DFT results

compound  system  theory  remark  result
clean TiN(100) slab  C atom (bonded to 3 H and N; one of 6 alike) of intact adsorbed SiH(NMe2)3, at a coverage of 0.86/nm²  RPBE ΔSCF on r²SCAN+rVV10 geometries  its lab check passed, but had no case like this; the hole is probably overscreened in this small cell  C 1s core-level binding energy relative to E$_F$ (calibrated against one experimental peak) 286.52 eV
bare m-HfO$_2$(-111) surface  C atom (bonded to 3 H and N; one of 4 alike) of intact adsorbed Hf(NEtMe)4, at a coverage of 0.76/nm²  PBEsol ΔSCF on r²SCAN+rVV10 geometries  its lab check passed, but had no case like this  BE(C 1s) relative to E$_{vac}$ of the surface prior to adsorption (single-line experimental calibration) 290.06 eV
β-Si3N4(0001) with 6.0 NH2 and 6.0 NH per nm²  C atom (in CO; bonded to O, and to N and Si of the surface) of reacted CO (turned into CH2NO (with NH2 from the slab, on Si)), coverage 0.67 per nm²  PBEsol ΔSCF on r²SCAN+rVV10 geometries  its lab check passed, but had no case like this; other products may be lower; less sure, as electrons probably drifted into a level that the hole pulls down  BE(C 1s) relative to E$_{vac}$ of the surface prior to adsorption (single-line experimental calibration) 290.79 eV
amorphous SiO2 with 4.1 OH per nm²  C atom (in C8H18MoN2; bonded to 3 H and C; one of 6 alike) of the adsorbed product of the step O-H* + O-Mo(NtBu)2(NMe2)* → (O)2Mo(NtBu)2* + HNMe2 (earlier: Mo(NtBu)2(NMe2)2 binds at O-H and loses NMe2 as HNMe2), coverage 0.69 per nm²  PBEsol ΔSCF on r²SCAN+rVV10 geometries  its lab check passed, but had no case like this; one small patch, and a learned potential made the glass; the surface is metastable, as it has a lower form; the product may have lower forms  BE(C 1s) relative to E$_{vac}$ of the surface prior to adsorption (single-line experimental calibration) 289.97 eV
clean Ru(0001) surface  C atom (in C2H5; bonded to 2 H and C, and to 2 Ru of the surface) of reacted EtI (split into C2H5 (on Ru) and I (on Ru)), at a coverage of 0.99/nm²  RPBE ΔSCF on r²SCAN+rVV10 geometries  its lab check passed, but had no case like this; other products may be lower  C 1s core-level binding energy relative to E$_F$ (calibrated against one experimental peak) 284.02 eV
Al$_2$O$_3$(0001) (α phase, clean surface)  C atom (bonded to H, C and N; C-C 1.37 Å, C-N 1.37 Å) of intact adsorbed pyrrole, at a coverage of 0.73/nm²  r²SCAN ΔSCF on r²SCAN+rVV10 geometries  -  BE(C 1s) relative to E$_{vac}$ of the surface prior to adsorption (single-line experimental calibration) 290.73 eV
clean NiAl(110) slab  C atom (bonded to O and Ni; one of 2 alike) of intact adsorbed Ni(CO)4, at a coverage of 1.08/nm²  PBEsol ΔSCF on r²SCAN+rVV10 geometries  its lab check passed, but had no case like this; partly dissociated, with a bond stretched by over 18%; at best metastable, as a reacted form is lower  C 1s core-level binding energy relative to E$_F$ (calibrated against one experimental peak) 286.49 eV
Si0.5Ge0.5(100)-(2×1), with one H on each dimer atom  C atom (in C5H9N2, which has no bond to the surface; bonded to H, C and N; one of 2 alike) of reacted 1,3-dimethylimidazol-2-ylidene (turned into C5H9N2 (with H from the slab, with no bond to the surface)), coverage 0.82 per nm²  HSE06 ΔSCF on r²SCAN+rVV10 geometries  one random arrangement of the alloy; other products may be lower  BE(C 1s) relative to E$_{vac}$ of the surface prior to adsorption (single-line experimental calibration) 290.31 eV
clean Ir(111) surface  C atom (bonded to O, and to Ir of the surface) of intact adsorbed CO, at a coverage of 0.98/nm²  r²SCAN ΔSCF on r²SCAN+rVV10 geometries  -  C 1s core-level binding energy relative to E$_F$ (calibrated against one experimental peak) 286.12 eV
clean RuAl(110) slab  C atom (bonded to O and S, and to 2 Ru of the surface) of intact adsorbed COS, at a coverage of 1.00/nm²  PBEsol ΔSCF on r²SCAN+rVV10 geometries  its lab check passed, but had no case like this; at best metastable, as a reacted form is lower  C 1s core-level binding energy relative to E$_F$ (calibrated against one experimental peak) 285.59 eV
gaseous 1-ethylcyclopentadiene (EtCpH)  C atom (bonded to 3 C), isolated molecular species  HSE06 ΔSCF on r²SCAN+rVV10 geometries  -  C 1s binding energy (referenced to the vacuum level, calibrated to one measured line) 289.99 eV; XPS chemical shift of C 1s vs. C bonded to 4 H in CH$_4$(g) -0.85 eV
clean Si(100)-p(2×2) surface with asymmetric dimers  C atom (bonded to 3 H and Al; one of 2 alike) of intact adsorbed AlMe2Cl, at a coverage of 0.85/nm²  r²SCAN ΔSCF on r²SCAN+rVV10 geometries  its lab check passed, but had no case like this; partly dissociated, with a bond stretched by over 18%; at best metastable, as a reacted form is lower  BE(C 1s) relative to E$_{vac}$ of the surface prior to adsorption (single-line experimental calibration) 288.25 eV
O-covered Mo(110) (0.50 ML, threefold sites, 2×1)  C atom (bonded to 2 H, C and S) of intact adsorbed EtSH, at a coverage of 0.89/nm²  PBEsol ΔSCF on r²SCAN+rVV10 geometries  its lab check passed, but had no case like this; at best metastable, as a reacted form is lower  C 1s core-level binding energy relative to E$_F$ (calibrated against one experimental peak) 285.43 eV
clean Cu(111) surface  C atom (bonded to 2 H, O and C) of intact adsorbed BuOH, at a coverage of 1.14/nm²  RPBE ΔSCF on r²SCAN+rVV10 geometries  its lab check passed, but had no case like this  C 1s core-level binding energy relative to E$_F$ (calibrated against one experimental peak) 286.46 eV
4H-SiC(0001):OH (all top Si atoms singly terminated)  C atom (in C5H9N2, which has no bond to the surface; bonded to H and 2 N) of reacted 1,3-dimethylimidazol-2-ylidene (turned into C5H9N2 (with H from the slab, with no bond to the surface)), at a coverage of 1.02/nm²  HSE06 ΔSCF on r²SCAN+rVV10 geometries  an idealized termination; other products may be lower  BE(C 1s) relative to E$_{vac}$ of the surface prior to adsorption (single-line experimental calibration) 292.78 eV; C 1s core-level shift with respect to the substrate line 4.93 eV
bare CoSi2(111), ending in a Si-Co-Si trilayer  C atom (bonded to H and 2 C, and to Si and Co of the surface; one of 6 alike) of intact adsorbed benzene, coverage 0.91 per nm²  PBEsol ΔSCF on r²SCAN+rVV10 geometries  its lab check passed, but had no case like this  C 1s core-level binding energy relative to E$_F$ (calibrated against one experimental peak) 284.95 eV
amorphous InGaZnO4 with 6.9 OH per nm²  C atom (bonded to H, 2 C and Mg; C-C 1.42 Å, C-Mg 2.34 Å; one of 5 alike) of intact adsorbed MgCp2, coverage 0.86 per nm²  HSE06 ΔSCF on r²SCAN+rVV10 geometries  its lab check passed, but had no case like this; one small patch, and a learned potential made the glass; the surface is metastable, as it has a lower form; partly dissociated, with a bond stretched by over 18%; a bond of the surface opens  BE(C 1s) relative to E$_{vac}$ of the surface prior to adsorption (single-line experimental calibration) 288.61 eV
bare m-ZrO$_2$(-111) surface  C atom (bonded to O and 2 C, and to O of the surface) of intact adsorbed acetylacetone (enol), at a coverage of 0.75/nm²  PBEsol ΔSCF on r²SCAN+rVV10 geometries  its lab check passed, but had no case like this; at best metastable, as a reacted form is lower  BE(C 1s) relative to E$_{vac}$ of the surface prior to adsorption (single-line experimental calibration) 292.95 eV
gaseous methoxo(methyl)bis(methylcyclopentadienyl)zirconium (Zr(MeCp)2Me(OMe))  C atom (bonded to 3 H and C; one of 2 alike), isolated molecule  HSE06 ΔSCF on r²SCAN+rVV10 geometries  its lab check passed, but lacked some of these elements  C 1s binding energy (referenced to the vacuum level, calibrated to one measured line) 290.47 eV; XPS chemical shift of C 1s vs. C bonded to 4 H in CH$_4$(g) -0.38 eV
clean Co(0001) surface  C atom (bonded to 3 H and Si; one of 3 alike) of intact adsorbed SiMe3(NMe2), at a coverage of 1.19/nm²  RPBE ΔSCF on r²SCAN+rVV10 geometries  its lab check passed, but had no case like this; the hole is probably overscreened in this small cell  C 1s core-level binding energy relative to E$_F$ (calibrated against one experimental peak) 284.13 eV
clean Rh(111) surface  C atom (in C5O5W; bonded to O and W, and to Rh of the surface; one of 2 alike) of the adsorbed product of the step W(CO)5* → W(CO)4* + CO* (earlier: W(CO)6 dissociates at its bond to CO), at a coverage of 1.01/nm²  RPBE ΔSCF on r²SCAN+rVV10 geometries  its lab check passed, but had no case like this; the product may have lower forms  C 1s core-level binding energy relative to E$_F$ (calibrated against one experimental peak) 285.27 eV